Computed values

Q: What does r²SCAN+rVV10 give for the band of the antisymmetric Si-C stretch of CH3 bonded to Si (mixed with the motion of the slab's own bonds; rock of CH3 bonded to Si; 2 modes per cell) at the reacting site before the step O-SiMe3* + HfCl4 → O-HfCl3* + SiMe3Cl (earlier: SiMe3(NMe2) binds at O-H and loses NMe2 as HNMe2) on (101) surface of α-cristobalite SiO₂ with 4.9 Q³ silanols/nm² (1.6 nm² cell)?
A: The average length of the stretching bonds is 1.859 Å and the Cartesian spring constant between the bonded atoms along the internuclear axis is 15.3 eV/Å².